vdW-DF2 run on tBuNH2 adsorbed on bare NiAl(110), coverage 1.08 per nm², intact finished: shortest bond from adsorbate N to surface Al = 2.18 Å
r²SCAN+rVV10 run on Co(CO)3(NO) adsorbed on bare RuAl(110), coverage 1.00 per nm², intact (remark: at best metastable, as a reacted form is lower in r2SCAN+rVV10) finished: shortest bond from adsorbate N to surface Al = 2.12 Å, largest change in Co-N bond length on adsorption = 0.279 Å, largest change in Co-C bond length on adsorption = 0.151 Å, largest change in N-O bond length on adsorption = 0.144 Å
rev-vdW-DF2 run on CH3CH2CH2N(CH3)CH3* on Al-terminated θ-CuAl2(001) finished: shortest bond from adsorbate N to surface Al = 2.24 Å, longest C-C bond length within the adsorbate = 1.53 Å, longest C-N bond length within the adsorbate = 1.50 Å
r²SCAN+rVV10 run on SiH2(NHtBu)2 adsorbed on bare α-Al2O3(0001), coverage 0.73 per nm², intact (remark: partly dissociated, with a bond stretched by over 18%; a bond of the surface opens) finished: shortest bond from adsorbate N to surface Al = 1.88 Å, shortest bond from adsorbate Si to surface O = 1.73 Å, largest change in Si-N bond length on adsorption = 0.314 Å, largest change in C-N bond length on adsorption = 0.038 Å, largest change in Si-H bond length on adsorption = -0.011 Å